When Sb substituting for Zr (Sb_Zr) in rocksalt ZrC (space group Fm-3m) (1 out of 16) is calculated with r²SCAN+rVV10 (remark: doubtful: it includes the strain energy of another functional's geometry), the substitution energy E_sub is 6.54 eV.